Formula, Space group, Theory, Result
Al1 C2 Mg1 Ni6, P4/mmm, GGA-PBE, lattice constant a 3.792 Å; lattice constant c 7.611 Å; density 6.486 g/cm³; mean distance to the nearest neighbour 2.043 Å; shortest distance from Al to its first shell of neighbours 2.583 Å; longest distance from Al to its first shell of neighbours 2.681 Å
La1 Li1 O6 Ti2, I4̄2m, r²SCAN, lattice constant a 5.393 Å; lattice constant c 7.774 Å; density 4.958 g/cm³; mean distance to the nearest neighbour 2.048 Å; shortest distance from La to its first shell of neighbours 2.482 Å; longest distance from La to its first shell of neighbours 2.697 Å